Calculated properties

compound	symmetry	functional	bandgap Eg (QSGW + vertex) [eV]	minimum direct band gap from QSGW with vertex corrections [eV]
Mg(OH)F	Pnma, no. 62	QSGW with the vertex	10.27	10.27
Ba₄BiAsO	I4mm, no. 107	QSGW with the vertex	1.62	1.62
ordered CdSe₀.₅S₀.₅	P3m1, no. 156	QSGW with the vertex	2.26	2.26
SrCa₂P₂	P3̄m1, no. 164	QSGW with the vertex	2.82	3.13